1. NiO2 (nickel dioxide) in Pnnm, #58: Meep, on r2SCAN wire-grid polarizer extinction ratio at 365 nm 31.9 dB, wire-grid transmittance T at λ = 365 nm 65 %
2. Ba2Ti2Fe2As4O in I4/mmm, #139: Meep, on r2SCAN wire-grid polarizer extinction ratio at 365 nm 22.7 dB, wire-grid transmittance T at λ = 365 nm 66 %
3. Sc15Ru20In4Ga in I4/m, gap: HSE06, wavelength: 365, period: 100, width: 30, height: 150: Meep, on r2SCAN wire-grid polarizer extinction ratio at 365 nm 43.4 dB, wire-grid transmittance T at λ = 365 nm 62 %
4. Re4CN in P-6m2, #187, gap: HSE06, wavelength: 365, period: 100, width: 30, height: 150: an index that was given by hand (remark: a lower bound, with an index that was given by hand) wire-grid polarizer extinction ratio at 365 nm 67.6 dB
5. HgCdAs2P2 in C2, gap: HSE06, wavelength: 365, period: 100, width: 27, height: 150: Meep, on r2SCAN+rVV10 with the gap of HSE06 wire-grid polarizer extinction ratio at 365 nm 46.8 dB, wire-grid transmittance T at λ = 365 nm 66 %
6. Zn2Mo5Te12 in Fmm2, #42, gap: HSE06, wavelength: 365, period: 100, width: 30, height: 150: Meep, on r2SCAN+rVV10 with the gap of HSE06 wire-grid polarizer extinction ratio at 365 nm 30.8 dB, wire-grid transmittance T at λ = 365 nm 63 %
7. Sc3TiRh4AsTe3 in Pm, #6: Meep, on r2SCAN wire-grid polarizer extinction ratio at 365 nm 27.5 dB, wire-grid transmittance T at λ = 365 nm 65 %
8. Ag2Pb2Te2Se in R-3m, #166: Meep, on r2SCAN+rVV10 with the gap of HSE06 wire-grid polarizer extinction ratio at 365 nm 37.9 dB, wire-grid transmittance T at λ = 365 nm 66 %
9. Sc3Pt2AuSiSb2 in Imm2: Meep, on r2SCAN with the gap of HSE06 wire-grid polarizer extinction ratio at 365 nm 39.5 dB, wire-grid transmittance T at λ = 365 nm 63 %
10. LiGaAlSiSb in R3m: Meep, on r2SCAN with the gap of HSE06 wire-grid polarizer extinction ratio at 365 nm 49.2 dB, wire-grid transmittance T at λ = 365 nm 50 %
11. Ag3Ru5Te10 in P21/c, #14, gap: HSE06, wavelength: 365, period: 100, width: 30, height: 150: Meep, on r2SCAN+rVV10 wire-grid polarizer extinction ratio at 365 nm 44.5 dB, wire-grid transmittance T at λ = 365 nm 61 %
12. HfZrOs2 in Fm-3m, #225: Meep, on r2SCAN wire-grid polarizer extinction ratio at 365 nm 44.4 dB, wire-grid transmittance T at λ = 365 nm 62 %
13. ScHf4Ir3Pt2Sn2Bi2Te in Imm2, #44: Meep, on r2SCAN with the gap of HSE06 wire-grid polarizer extinction ratio at 365 nm 65.4 dB, wire-grid transmittance T at λ = 365 nm 58 %
14. W12Si23Bi4As in P4/nmm, #129, gap: HSE06, wavelength: 365, period: 100, width: 30, height: 100: Meep, on r2SCAN wire-grid polarizer extinction ratio at 365 nm 31.2 dB, wire-grid transmittance T at λ = 365 nm 72 %
15. ThCr2Si2-type BaRu2As2 in I4/mmm: Meep, on r2SCAN wire-grid polarizer extinction ratio at 365 nm 16.8 dB, wire-grid transmittance T at λ = 365 nm 65 %
16. Y3ZrO6 in R-3: Meep, on r2SCAN with the gap of HSE06 wire-grid polarizer extinction ratio at 365 nm 0.6 dB, wire-grid transmittance T at λ = 365 nm 94 %
17. Nb4VO5 in R-3m, #166, gap: HSE06, wavelength: 365, period: 100, width: 30, height: 150: Meep, on r2SCAN+U wire-grid polarizer extinction ratio at 365 nm 21.6 dB, wire-grid transmittance T at λ = 365 nm 64 %
18. Ta2WSi6 in I4/mmm: Meep, on r2SCAN+rVV10 wire-grid polarizer extinction ratio at 365 nm 51.1 dB, wire-grid transmittance T at λ = 365 nm 59 %
19. Pt5AgP in P4/mmm, #123: Meep, on r2SCAN wire-grid polarizer extinction ratio at 365 nm 26.9 dB, wire-grid transmittance T at λ = 365 nm 67 %
20. Dy3Er3Pb2B2 in R-3m, #166: Meep, on r2SCAN wire-grid polarizer extinction ratio at 365 nm 41.9 dB, wire-grid transmittance T at λ = 365 nm 63 %
21. NiSi3P4 in Pmn21, #31: Meep, on r2SCAN with the gap of HSE06 wire-grid polarizer extinction ratio at 365 nm 49.9 dB, wire-grid transmittance T at λ = 365 nm 60 %
22. Zr7Ti2O9 in P-62m, #189: Meep, on r2SCAN+U wire-grid polarizer extinction ratio at 365 nm 25.3 dB, wire-grid transmittance T at λ = 365 nm 66 %
23. Cd2SbAs3 in C2, #5, gap: HSE06, wavelength: 365, period: 100, width: 30, height: 150: an index that was given by hand (remark: a lower bound, with an index that was given by hand) wire-grid polarizer extinction ratio at 365 nm 67.6 dB
24. Dy3PbC in Pm-3m, #221: Meep, on r2SCAN wire-grid polarizer extinction ratio at 365 nm 37.7 dB, wire-grid transmittance T at λ = 365 nm 63 %
25. NaCl-type tin monosulfide: Meep, on r2SCAN wire-grid polarizer extinction ratio at 365 nm 32.9 dB, wire-grid transmittance T at λ = 365 nm 69 %
26. InN (indium nitride): Meep, on r2SCAN with the gap of HSE06 wire-grid polarizer extinction ratio at 365 nm 6.0 dB, wire-grid transmittance T at λ = 365 nm 83 %
27. RhSbAs in P21/c: Meep, on r2SCAN+rVV10 with the gap of HSE06 wire-grid polarizer extinction ratio at 365 nm 48.2 dB, wire-grid transmittance T at λ = 365 nm 59 %
28. LiScPtSi in F-43m, #216: Meep, on r2SCAN with the gap of HSE06 wire-grid polarizer extinction ratio at 365 nm 46.6 dB, wire-grid transmittance T at λ = 365 nm 61 %
29. ScTa3O6 in R-3, #148: Meep, on r2SCAN wire-grid polarizer extinction ratio at 365 nm 11.3 dB, wire-grid transmittance T at λ = 365 nm 67 %
30. Sc3TiRh4SbTe3 in P-42m, #111, gap: HSE06, wavelength: 365, period: 100, width: 30, height: 150: Meep, on r2SCAN with the gap of HSE06 wire-grid polarizer extinction ratio at 365 nm 46.6 dB, wire-grid transmittance T at λ = 365 nm 61 %
31. HfZrRuPtSnTe in Pmm2: Meep, on r2SCAN with the gap of HSE06 wire-grid polarizer extinction ratio at 365 nm 53.0 dB, wire-grid transmittance T at λ = 365 nm 58 %
32. TaW2Si6 in C222, #21: Meep, on r2SCAN wire-grid polarizer extinction ratio at 365 nm 57.0 dB, wire-grid transmittance T at λ = 365 nm 58 %